Calculated properties

stepwise complex formation reaction [Co(H2O)6]²⁺ + Br⁻ ⇌ [CoBr(H2O)5]⁺ + H2O in aqueous medium; r2SCAN-D4/SMD//B3LYP-D4 with 12 explicit outer waters (remark: the same calculation in ωB97M-V/SMD missed its lab check; the method's mean absolute error on like measurements is 1.9 log units); log K for binding at 25 °C 1.0
free-standing (011) slab of polar orthorhombic (Pca21) Hf0.5Zr0.5O2 with 6 cation layers, polar axis along c, alternating Hf and Zr planes, clean surfaces; r2SCAN+rVV10 (remark: not checked against measurements; it may have no barrier to the lower form; only metastable); film-center polar displacement along the bulk polar direction divided by the bulk polar displacement 57 %; magnitude of the lateral cation–anion polar displacement at the film's mid-thickness 0.187 angstrom; polar displacement of cations relative to anions at the film center, toward the positive surface 0.044 angstrom
the reactant complex of the gas-phase ligand exchange MoCp2Cl2 + AlH3 → MoHCp2Cl + AlH2Cl, singlet; ωB97X-D3(BJ); entropy change from the isolated reactants at 298 K and 1 bar -159.0 J/(mol K); Hirshfeld charge of the first reactant fragment 0.36 e
gas-phase dissociation GeMe(OMe)2⁺ → Ge(OMe)2 + CH3⁺; ωB97M-V//ωB97X-D3(BJ) (remark: not checked against measurements); D(0 K) 4.08 eV